First-principles data

crystal & space group & system & method & remark & result \\
\hline
SrMg$_{2}$Bi$_{2}$ & P-3m1 & - & r2SCAN & - & LTC in the direction of easiest heat flow at 300 K from the phonon Boltzmann equation at the r2SCAN level 5.31 W m-1 K-1 \\
Sr$_{2}$La$_{2}$O$_{5}$ & C2/c & temperature: 300 & r2SCAN & - & LTC in the direction of easiest heat flow at 300 K from the phonon Boltzmann equation at the r2SCAN level 4.77 W m-1 K-1; r2SCAN-BTE orientationally averaged lattice thermal conductivity at 300 K in the isotopically pure limit 3.04 W m-1 K-1; four-phonon contribution to the total scattering rate of heat-carrying phonons at 300 K (BTE, r2SCAN) 10.6 %; MFP below which phonons contribute 50% of κ$_{lat}$ at 300 K (r²SCAN, BTE) 8.8 nm; lattice thermal conductivity along the a axis at 300 K from the Boltzmann transport equation with r2SCAN 4.77 W m-1 K-1; lattice thermal conductivity along the b axis at 300 K (BTE, r2SCAN) 2.48 W m-1 K-1 \\
monazite-type yttrium phosphate & - & - & r2SCAN & - & LTC in the direction of easiest heat flow at 300 K from the phonon Boltzmann equation at the r2SCAN level 3.97 W m-1 K-1 \\
BiScTeO$_{6}$ & P-31c & - & r²SCAN+rVV10 & - & LTC in the direction of easiest heat flow at 300 K from the phonon Boltzmann equation at the r2SCAN level 4.35 W m-1 K-1 \\
Ga$_{2}$SiTe & I-42d & - & r2SCAN & - & LTC in the direction of easiest heat flow at 300 K from the phonon Boltzmann equation at the r2SCAN level 12.23 W m-1 K-1; r2SCAN gain in phonon thermal conductivity at 300 K with all elements monoisotopic 3.3 % \\
CuMg$_{2}$InSe$_{4}$ & Cm & - & r²SCAN+rVV10 & - & LTC in the direction of easiest heat flow at 300 K from the phonon Boltzmann equation at the r2SCAN level 4.60 W m-1 K-1 \\
Sr4SnO6 & R-3c & - & r2SCAN & - & LTC in the direction of easiest heat flow at 300 K from the phonon Boltzmann equation at the r2SCAN level 4.70 W m-1 K-1 \\
KGa$_{3}$ & I-4m2 & - & r2SCAN & - & LTC in the direction of easiest heat flow at 300 K from the phonon Boltzmann equation at the r2SCAN level 1.36 W m-1 K-1 \\
BaHgS2 & Pmc21 & - & r2SCAN & - & LTC in the direction of easiest heat flow at 300 K from the phonon Boltzmann equation at the r2SCAN level 1.26 W m-1 K-1 \\
ilmenite-type magnesium metagermanate & R-3 & temperature: 300 & r2SCAN & - & LTC in the direction of easiest heat flow at 300 K from the phonon Boltzmann equation at the r2SCAN level 18.09 W m-1 K-1; r2SCAN-BTE orientationally averaged lattice thermal conductivity at 300 K in the isotopically pure limit 17.40 W m-1 K-1; four-phonon contribution to the total scattering rate of heat-carrying phonons at 300 K (BTE, r2SCAN) 2.9 %; MFP below which phonons contribute 50% of κ$_{lat}$ at 300 K (r²SCAN, BTE) 66.3 nm; lattice thermal conductivity along the a axis at 300 K from the Boltzmann transport equation with r2SCAN 18.09 W m-1 K-1; lattice thermal conductivity along the b axis at 300 K (BTE, r2SCAN) 18.09 W m-1 K-1 \\
SrSnI$_{4}$ & C2/m & - & r²SCAN+rVV10 & - & LTC in the direction of easiest heat flow at 300 K from the phonon Boltzmann equation at the r2SCAN level 0.94 W m-1 K-1 \\
La$_{2}$SnO$_{5}$ & Pnma & temperature: 300 & r2SCAN & - & LTC in the direction of easiest heat flow at 300 K from the phonon Boltzmann equation at the r2SCAN level 7.10 W m-1 K-1; r2SCAN-BTE orientationally averaged lattice thermal conductivity at 300 K in the isotopically pure limit 4.63 W m-1 K-1; four-phonon contribution to the total scattering rate of heat-carrying phonons at 300 K (BTE, r2SCAN) 10.1 %; MFP below which phonons contribute 50% of κ$_{lat}$ at 300 K (r²SCAN, BTE) 61.8 nm; lattice thermal conductivity along the a axis at 300 K from the Boltzmann transport equation with r2SCAN 3.60 W m-1 K-1; lattice thermal conductivity along the b axis at 300 K (BTE, r2SCAN) 7.10 W m-1 K-1 \\
BaTm$_{2}$O$_{4}$ & Cmcm & - & r2SCAN & - & LTC in the direction of easiest heat flow at 300 K from the phonon Boltzmann equation at the r2SCAN level 10.32 W m-1 K-1 \\
RbCaAs & P4/nmm & - & r²SCAN+rVV10 & - & LTC in the direction of easiest heat flow at 300 K from the phonon Boltzmann equation at the r2SCAN level 2.23 W m-1 K-1 \\
In$_{2}$TeSe$_{4}$ & I4/m & - & r²SCAN+rVV10 & - & LTC in the direction of easiest heat flow at 300 K from the phonon Boltzmann equation at the r2SCAN level 3.85 W m-1 K-1 \\
Sc$_{2}$InO & P6$_{3}$/mmc & temperature: 300 & r2SCAN & without scattering by electrons; metallic, and in good metals electrons carry most of the heat; the lattice part leaves out scattering by electrons, so may be too high & LTC in the direction of easiest heat flow at 300 K from the phonon Boltzmann equation at the r2SCAN level 11.38 W m-1 K-1; r2SCAN-BTE orientationally averaged lattice thermal conductivity at 300 K in the isotopically pure limit 10.06 W m-1 K-1; lattice thermal conductivity along the a axis at 300 K from the Boltzmann transport equation with r2SCAN 11.38 W m-1 K-1; lattice thermal conductivity along the b axis at 300 K (BTE, r2SCAN) 11.38 W m-1 K-1; c-axis κ$_{lat}$ at 300 K from first-principles Boltzmann transport (r²SCAN) 7.36 W m-1 K-1 \\
Cu$_{2}$GaBS$_{4}$ & I-4 & - & r²SCAN+rVV10 & - & LTC in the direction of easiest heat flow at 300 K from the phonon Boltzmann equation at the r2SCAN level 7.92 W m-1 K-1 \\
BaCa2O3 & P-3m1 & temperature: 300, grain: 1 & r2SCAN & - & LTC in the direction of easiest heat flow at 300 K from the phonon Boltzmann equation at the r2SCAN level 4.32 W m-1 K-1; r2SCAN-BTE orientationally averaged lattice thermal conductivity at 300 K in the isotopically pure limit 3.98 W m-1 K-1; four-phonon contribution to the total scattering rate of heat-carrying phonons at 300 K (BTE, r2SCAN) 10.1 %; MFP below which phonons contribute 50% of κ$_{lat}$ at 300 K (r²SCAN, BTE) 9.2 nm; lattice thermal conductivity along the a axis at 300 K from the Boltzmann transport equation with r2SCAN 4.32 W m-1 K-1; lattice thermal conductivity along the b axis at 300 K (BTE, r2SCAN) 4.32 W m-1 K-1 \\
Sc2OSe2 & C2/m & - & r2SCAN & - & LTC in the direction of easiest heat flow at 300 K from the phonon Boltzmann equation at the r2SCAN level 10.72 W m-1 K-1 \\
Cu$_{2}$ZnSnSeS$_{3}$ & Cm & - & r2SCAN & - & LTC in the direction of easiest heat flow at 300 K from the phonon Boltzmann equation at the r2SCAN level 8.84 W m-1 K-1 \\
ordered Cd$_{0.75}$Zn$_{0.25}$S & I-42m & - & r²SCAN+rVV10 & - & LTC in the direction of easiest heat flow at 300 K from the phonon Boltzmann equation at the r2SCAN level 8.29 W m-1 K-1 \\
hexaindium heptasulfide & P2$_{1}$/m & - & r2SCAN & - & LTC in the direction of easiest heat flow at 300 K from the phonon Boltzmann equation at the r2SCAN level 1.03 W m-1 K-1 \\
AgZnInTe$_{3}$ & I-42d & temperature: 300 & r2SCAN & - & LTC in the direction of easiest heat flow at 300 K from the phonon Boltzmann equation at the r2SCAN level 2.39 W m-1 K-1; r2SCAN-BTE orientationally averaged lattice thermal conductivity at 300 K in the isotopically pure limit 2.25 W m-1 K-1; four-phonon contribution to the total scattering rate of heat-carrying phonons at 300 K (BTE, r2SCAN) 22.9 %; MFP below which phonons contribute 50% of κ$_{lat}$ at 300 K (r²SCAN, BTE) 112.9 nm; lattice thermal conductivity along the a axis at 300 K from the Boltzmann transport equation with r2SCAN 2.39 W m-1 K-1; lattice thermal conductivity along the b axis at 300 K (BTE, r2SCAN) 2.39 W m-1 K-1 \\
Cu3VTe2S2 & Cmm2 & - & r²SCAN+rVV10 & - & LTC in the direction of easiest heat flow at 300 K from the phonon Boltzmann equation at the r2SCAN level 9.14 W m-1 K-1 \\